Compound & Symmetry & Method & Result \\
\hline
NaCd2InTe4 & I-42m & HSE & computed least direct gap 1.76 eV; computed band gap with spin-orbit coupling 1.50 eV; computed least direct gap with spin-orbit coupling 1.50 eV \\
Bi2 Co2 O7 & Fd-3m & r²SCAN+U & sizes of spin moments (with spin-orbit coupling, Co) 0.18 μB; sizes of spin moments (with spin-orbit coupling, O) 0.20 μB; net spin moment (with spin-orbit coupling) 1.98 μB per formula unit \\
YbCuGe & P63/mmc & r²SCAN & plasma frequency 2.98 eV; rms Fermi velocity 1.84 ×10⁵ m/s; resistivity times mean free path 14.2 ×10⁻¹⁶ Ω m²; lowest plasma frequency 2.04 eV; highest plasma frequency 3.35 eV; resistivity times mean free path along best axis 13.1 ×10⁻¹⁶ Ω m² \\
Ge4 Te9 & Pca2$_{1}$ & r²SCAN with spin–orbit coupling & valence spin splitting 26 meV; valence spin splitting coefficient α 0.41 eV Å; conduction spin splitting 86 meV; conduction spin splitting coefficient α 0.49 eV Å \\